DFT results

When a single Ir adatom on Al(111) under 1.5% of biaxial tension is calculated with r2SCAN+rVV10, the distance to the nearest Al atom (at the easiest hop's saddle) is 2.31 Å, the height above the clean surface's outermost atom (at the easiest hop's saddle) is 1.54 Å, the Bader charge (at the easiest hop's saddle) is -2.31 e and the magnitude of its Hirshfeld spin moment (at the easiest hop's saddle) is 0.00 μB.